Computed values

1. HgSnBi2 (Pmmn), (010) surface: r²SCAN+rVV10 surface energy 0.50 J/m²